Computed values

| Compound | Symmetry | System | Theory | Remark | Result |
|---|---|---|---|---|---|
| rhombohedral magnesium zirconate (MgZrO3) | R3c, #161 | - | r²SCAN | - | rms vibrational amplitude of magnesium along a single axis at T = 298 K 0.073 Å; rms vibrational amplitude of zirconium along a single axis at T = 298 K 0.059 Å; rms vibrational amplitude of oxygen along a single axis at T = 298 K 0.073 Å |
| tetragonal CuCd2GaSe4 | I-42m, #121 | holes | HSE06 with spin–orbit coupling | - | maximum power factor divided by relaxation time at room temperature with a Seebeck coefficient magnitude of at least 100 μV/K 7.3 ×10¹⁰ W/(m K² s) |
| cubic Ag3Sn2Si3P6 | I-43m, #217 | H_i | HSE | - | (0/−1) thermodynamic transition level above the valence band edge 0.02 eV; (0/−1) thermodynamic transition level below the conduction band edge 0.49 eV |
| monoclinic Y4RuPt | C2/c, #15 | - | r²SCAN | - | V_zz at the Pt nucleus 13.8 ×10²¹ V/m²; EFG asymmetry (Pt) 0.39 |
| BaCu2O2(100) on GeSb2Te4(0001) | - | - | r2SCAN+rVV10 with HSE06 band edges | this method missed its lab check | conduction band offset E_c(film) − E_c(substrate) 1.85 eV |
| orthorhombic lead hydroxyiodide (Pb(OH)I) | Pnma, #62 | C_O | r2SCAN with HSE06 band edges | - | (+1/0) thermodynamic transition level above the valence band edge 1.81 eV; (+1/0) thermodynamic transition level below the conduction band edge 1.87 eV; (−1/−2) thermodynamic transition level above the valence band edge 2.11 eV; (−1/−2) thermodynamic transition level below the conduction band edge 1.57 eV |
| MgFePt2 | P4/mmm | - | r2SCAN with spin–orbit coupling | - | MCA constant -3.09 MJ/m³; magnetocrystalline anisotropy energy -1.1 meV per magnetic atom |
| orthorhombic SrGeSe2 | Pmc21, #26 | - | r2SCAN+rVV10 | - | rms vibrational amplitude of strontium along a single axis at T = 298 K 0.101 Å; rms vibrational amplitude of germanium along a single axis at T = 298 K 0.111 Å; rms vibrational amplitude of selenium along a single axis at T = 298 K 0.102 Å |